First-principles data

| Crystal | Symmetry | Method | Volume [Å³ per atom] |
|---|---|---|---|
| AcYTl₂S₄ | P2/m | r2SCAN+rVV10 | 28 |